First-principles data

Within WC, SnTi3 (Pm-3m) is found to have a density of states within about 0.4 eV of the Fermi level of 1.468 states/eV per atom.

Within WC, ZnPbS2 (P4/mmm) is found to have a density of states within about 0.4 eV of the Fermi level of 0.209 states/eV per atom.

Within PBEsol, Al2AuZr2 (P4/mbm) is found to have a density of states within about 0.4 eV of the Fermi level of 0.435 states/eV per atom.

Within HSE06, a neutral Ni vacancy (V_Ni) (site 2 of 4) in Ni3PdN (Cm) (calculated in a cell of 30 atoms) (remark: doubtful: the average over energy may be far from the value at the Fermi level itself, and can even change the other way) is found to have a density of states within about 0.4 eV of the Fermi level of 0.391 states/eV per atom.

Within HSE06, substitutional Al on the Ga site (Al_Ga) in GaIrCa2O6 (C2/m) (site fraction 1/4) is found to have a density of states within about 0.4 eV of the Fermi level of 0.023 states/eV per atom, a spin polarisation near the Fermi level of -95.88 %, a net spin moment of the cell of 8 μB and a largest spin moment on one atom of 1.052 μB.

S substituting for N in MgZr3N (Pmmm) (1 in 6) was studied in HSE06, where its density of states within about 0.4 eV of the Fermi level equals 0.441 states/eV per atom.

Within r²SCAN+SOC, a neutral Nb vacancy (V_Nb) (site 2 of 3) in W2Nb5 (I4/mmm) (calculated in a cell of 35 atoms) is found to have a density of states within about 0.4 eV of the Fermi level of 0.998 states/eV per atom.

Ti substituting for Ta in Ta2Ir2Au (P4/mbm) (25% Ti) was studied in HSE06, where its density of states within about 0.4 eV of the Fermi level equals 0.417 states/eV per atom.

Within r²SCAN+rVV10, Co7Ge (Pmm2) is found to have a density of states within about 0.4 eV of the Fermi level of 0.804 states/eV per atom, a spin polarisation near the Fermi level of -63.59 % and a largest spin moment on one atom of 1.913 μB.

Within LDA, Ba4Ir2O9 (P-3m1) is found to have a density of states within about 0.4 eV of the Fermi level of 0.582 states/eV per atom, a spin polarisation near the Fermi level of -4.85 % and a largest spin moment on one atom of 0.775 μB.

AlNiLa (P2_1/c) was studied in PBEsol, where its density of states within about 0.4 eV of the Fermi level equals 0.629 states/eV per atom.

Sn2Zn13Pt20Mg5 (P1) (far configuration) was studied in r2SCAN, where its density of states within about 0.4 eV of the Fermi level equals 0.215 states/eV per atom.

In substituting for Au in Ca4AuGa3 (Pmm2) (1 in 4) was studied in optB88-vdW, where its density of states within about 0.4 eV of the Fermi level equals 0.660 states/eV per atom.

Substitutional Li on the Pd site (Li_Pd) (site 2 of 4) in Pd9Hf2Mg (P4/mmm) (site fraction 1/18) was studied in HSE06, where its density of states within about 0.4 eV of the Fermi level equals 0.192 states/eV per atom.

Substitutional Ti on the Sc site (Ti_Sc) (next to 2 Hf, 9 Sc and 1 Zr) in ZrHf2Sc8 (P-1) (site fraction 1/24) was studied in SOGGA11, where its density of states within about 0.4 eV of the Fermi level equals 1.575 states/eV per atom.

Hf4MgS8 (C2/m) was studied in r²SCAN+SOC, where its density of states within about 0.4 eV of the Fermi level equals 0.340 states/eV per atom.

Within r2SCAN, a neutral Al-on-Au antisite (Al_Au) (8-fold site) in Al4Au2YSi (P4/nmm) (calculated in a cell of 32 atoms) is found to have a density of states within about 0.4 eV of the Fermi level of 0.234 states/eV per atom.

Substitutional Ni on the Ag site (Ni_Ag) (next to 9 Ag and 3 Cu) in Al5Cu5Ag2 (P3m1) (site fraction 1/8) was studied in HSE06, where its density of states within about 0.4 eV of the Fermi level equals 0.261 states/eV per atom.

Within LDA, substitutional Ge on the Sn site (Ge_Sn) (5-fold site) in Sn3InAg4Ba2 (C222) (site fraction 1/9) is found to have a density of states within about 0.4 eV of the Fermi level of 0.505 states/eV per atom.

Zn2Ag9Sr3 (Immm) was studied in PBEsol, where its density of states within about 0.4 eV of the Fermi level equals 0.381 states/eV per atom, its shear modulus (Hill average) equals 19.70 GPa, its Young's modulus (Hill average) equals 53.50 GPa and its Poisson's ratio (Hill average) equals 0.358.

A neutral Ga vacancy (V_Ga) (site 3 of 3) in Ga3PdSc4 (Pmm2) (calculated in a cell of 32 atoms) was studied in GAM, where its density of states within about 0.4 eV of the Fermi level equals 0.926 states/eV per atom.

Within r²SCAN+SOC, PdIr (Fddd) is found to have a density of states within about 0.4 eV of the Fermi level of 1.063 states/eV per atom.

Ni substituting for Ag in Mg4Pt2Ag (R-3m) (1 in 4) was studied in r²SCAN+rVV10, where its density of states within about 0.4 eV of the Fermi level equals 0.342 states/eV per atom.

Within r²SCAN+SOC, Cu3Au (Pmmm) is found to have a density of states within about 0.4 eV of the Fermi level of 0.285 states/eV per atom.

Substitutional Na on the Ca site (Na_Ca) in CaSr3Ba3 (P6_3/m) (16.7% Na substitution) was studied in HISS, where its density of states within about 0.4 eV of the Fermi level equals 1.207 states/eV per atom.

Al2CuNiIr2Zr2 (P-4m2) was studied in revTPSS, where its density of states within about 0.4 eV of the Fermi level equals 0.639 states/eV per atom.

Ba2ScPd4Sb3 (P-4m2) was studied in optB88-vdW, where its density of states within about 0.4 eV of the Fermi level equals 0.568 states/eV per atom.

Within PBEsol, WRb2ClI5 (I4mm) is found to have a density of states within about 0.4 eV of the Fermi level of 0.765 states/eV per atom and a highest zone-centre vibration of the computed cell of 300.4 cm⁻¹.

Within r²SCAN+SOC, substitutional Nb on the Zr site (Nb_Zr) in Pd4ZrCa3 (P4/mmm) (site fraction 1/4) is found to have a density of states within about 0.4 eV of the Fermi level of 0.468 states/eV per atom.

Within WC, a neutral Nb vacancy (V_Nb) in a sheet of Nb2PtS6 (calculated in a cell of 27 atoms) (remark: doubtful: the average over energy may be far from the value at the Fermi level itself, and can even change the other way) is found to have a density of states within about 0.4 eV of the Fermi level of 0.185 states/eV per atom.

A neutral Ge vacancy (V_Ge) in Ti5Ge2Si (Fmmm) (calculated in a cell of 32 atoms) was studied in PBEsol, where its density of states within about 0.4 eV of the Fermi level equals 1.108 states/eV per atom.

Within r2SCAN, a neutral In-on-Ba antisite (In_Ba) in In2BaSb (P4mm) (calculated in a cell of 32 atoms) is found to have a density of states within about 0.4 eV of the Fermi level of 0.228 states/eV per atom.